Calculations on the 2D heterostructure PtS2/GaS with r2SCAN+rVV10 yield a binding energy E_b of 13.5 meV/Å², an interlayer distance d of 3.43 Å and a potential step due to the interface dipole of 0.0872 eV. Calculations on a P6_3/mmc MoTe2(0001)/Fm-3m HfO2(111) heterostructure with r2SCAN+rVV10 with HSE06 band edges yield a band offset VBM(MoTe2) − VBM(HfO2) of 2.21 eV and a band offset CBM(MoTe2) − CBM(HfO2) of -2.01 eV.